r²SCAN gives ordered ZnS₀.₄Se₀.₂Te₀.₄ in No. 160 an electron effective mass of 0.15 mₑ.

LMBJ predicts that Tl₃InF₄ in No. 107 has an electron effective mass of 0.39 mₑ.

r²SCAN+D4 gives CdPSeS₂ in No. 12 an electron effective mass of 0.27 mₑ.

LDA gives NaAlP₂S₆ in No. 5 an electron effective mass of 0.47 mₑ.

PBEsol gives ordered Sc₀.₅In₀.₅N in No. 156 an electron effective mass of 0.20 mₑ.

HSEsol predicts that InGa4Sb2P3 in Cm (remark: doubtful) has an electron effective mass of 0.11 mₑ.

r²SCAN+D3(BJ)-ATM predicts that Y2InCu3O6 in C2/m has an electron effective mass of 0.75 mₑ.

PBEsol gives ordered Sr₀.₅Ca₀.₅SnO₃ in No. 38 an electron effective mass of 0.31 mₑ.

r²SCAN+D3(BJ) gives CsKCd2OSe2 in Cm an electron effective mass of 0.24 mₑ.

r²SCAN predicts that AgHg₂LuSe₂S₂ in No. 8 has an electron effective mass of 0.11 mₑ.

r²SCAN gives Ac₄N₂Se₃ in No. 12 an electron effective mass of 0.88 mₑ.

r²SCAN predicts that ordered MgInI₀.₅Br₁.₅Cl in No. 69 has an electron effective mass of 0.32 mₑ.

LAK gives RbCdAs in No. 129 an electron effective mass of 0.12 mₑ.

HSE06 predicts that LaGaIn₂O₆ in No. 148 has an electron effective mass of 0.37 mₑ.

PBEsol gives ordered In₀.₅Ga₀.₅S in No. 15 an electron effective mass of 0.30 mₑ.

TASK predicts that Cs₂GeCl₂I₂ in No. 139 has an electron effective mass of 0.30 mₑ.